formula & space group & case & method & remark & result \\
\hline
MoMn3Te4 & P-43m & - & PBEsol+DMFT & - & largest lasting moment of a d shell in the paramagnet 3.798 μB; largest instantaneous moment of a d shell 3.900 μB \\
Mn4Fe2PbSi & P-4m2 & - & PBEsol+DMFT & - & largest lasting moment of a d shell in the paramagnet 2.991 μB; largest instantaneous moment of a d shell 3.264 μB \\
CaCrO2 & No. 123 & - & PBEsol+DMFT & not the ground state & largest lasting moment of a d shell in the paramagnet 3.767 μB; largest instantaneous moment of a d shell 3.848 μB \\
IrMn & P4/mmm & +1.5% biaxial strain in the (001) plane & PBEsol+DMFT & - & largest lasting moment of a d shell in the paramagnet 2.250 μB; largest instantaneous moment of a d shell 2.865 μB \\
Sr2RhFeGe2 & No. 115 & - & PBEsol+DMFT & - & largest lasting moment of a d shell in the paramagnet 0.574 μB; largest instantaneous moment of a d shell 1.864 μB; mass enhancement of the quasiparticles 1.314 \\
V3MoAl2C2 & No. 156 & - & PBEsol+DMFT & - & largest lasting moment of a d shell in the paramagnet 0.153 μB; largest instantaneous moment of a d shell 1.797 μB; mass enhancement of the quasiparticles 1.190 \\
V3SnGe5 & No. 5 & - & PBEsol+DMFT & - & largest lasting moment of a d shell in the paramagnet 0.363 μB; largest instantaneous moment of a d shell 1.950 μB; mass enhancement of the quasiparticles 1.339 \\
Ru2IrO6 & No. 164 & biaxially strained by -0.8% in the (0001) plane & PBEsol+DMFT & - & largest lasting moment of a d shell in the paramagnet 0.088 μB; largest instantaneous moment of a d shell 1.275 μB; mass enhancement of the quasiparticles 1.068 \\
Mn3Al5 & No. 65 & - & PBEsol+DMFT & - & largest lasting moment of a d shell in the paramagnet 2.305 μB; largest instantaneous moment of a d shell 2.784 μB \\
TiIrGa & P63/mmc & - & PBEsol+DMFT & - & largest lasting moment of a d shell in the paramagnet 0.186 μB; largest instantaneous moment of a d shell 1.572 μB; mass enhancement of the quasiparticles 1.165 \\
MgSc2Ni & No. 123 & - & PBEsol+DMFT & - & largest lasting moment of a d shell in the paramagnet 0.078 μB; largest instantaneous moment of a d shell 1.018 μB; mass enhancement of the quasiparticles 1.097 \\
YNi4Cd & No. 216 & biaxially strained by -1% in the (001) plane & PBEsol+DMFT & - & largest lasting moment of a d shell in the paramagnet 0.124 μB; largest instantaneous moment of a d shell 0.997 μB; mass enhancement of the quasiparticles 1.620 \\
Hf2Re3Fe & No. 166 & - & PBEsol+DMFT & - & largest lasting moment of a d shell in the paramagnet 1.418 μB; largest instantaneous moment of a d shell 2.166 μB; mass enhancement of the quasiparticles 1.991 \\
FeGeAl & No. 107 & - & PBEsol+DMFT & - & largest lasting moment of a d shell in the paramagnet 0.714 μB; largest instantaneous moment of a d shell 1.758 μB; mass enhancement of the quasiparticles 2.477 \\
infinite-layer CaCuO2 & - & - & PBEsol+DMFT & - & largest lasting moment of a d shell in the paramagnet 0.218 μB; largest instantaneous moment of a d shell 0.789 μB; mass enhancement of the quasiparticles 1.978 \\
BaCr2O4 & No. 74 & - & PBEsol+DMFT & not the ground state & largest lasting moment of a d shell in the paramagnet 2.971 μB; largest instantaneous moment of a d shell 3.103 μB \\
MoFe3 & No. 59 & - & PBEsol+DMFT & - & largest lasting moment of a d shell in the paramagnet 0.431 μB; largest instantaneous moment of a d shell 1.857 μB; mass enhancement of the quasiparticles 1.537 \\
Co3NiSe4S4 & No. 12 & - & PBEsol+DMFT & - & largest lasting moment of a d shell in the paramagnet 0.132 μB; largest instantaneous moment of a d shell 1.362 μB; mass enhancement of the quasiparticles 1.142 \\
CoAu2PdIn & No. 156 & - & PBEsol+DMFT & - & largest lasting moment of a d shell in the paramagnet 1.238 μB; largest instantaneous moment of a d shell 1.705 μB; mass enhancement of the quasiparticles 3.207 \\
Ti4Si2CN & No. 164 & - & PBEsol+DMFT & - & largest lasting moment of a d shell in the paramagnet 0.075 μB; largest instantaneous moment of a d shell 1.567 μB; mass enhancement of the quasiparticles 1.136 \\
Y2CoNi4Si3 & P-4m2 & at 6 GPa & PBEsol+DMFT & - & largest lasting moment of a d shell in the paramagnet 0.957 μB; largest instantaneous moment of a d shell 1.624 μB; mass enhancement of the quasiparticles 1.883 \\
TaMo2B2 & No. 127 & biaxially strained by +0.8% in the (001) plane & PBEsol+DMFT & - & largest lasting moment of a d shell in the paramagnet 0.082 μB; largest instantaneous moment of a d shell 1.708 μB; mass enhancement of the quasiparticles 1.057 \\
BaYPdNiO5 & No. 99 & constrained to the BaYCuNiO5 lattice & PBEsol+DMFT & - & largest lasting moment of a d shell in the paramagnet 0.822 μB; largest instantaneous moment of a d shell 1.479 μB; mass enhancement of the quasiparticles 3.025 \\
PtCu2Te6 & No. 162 & - & PBEsol+DMFT & - & largest lasting moment of a d shell in the paramagnet 0.003 μB; largest instantaneous moment of a d shell 0.389 μB; mass enhancement of the quasiparticles 1.001 \\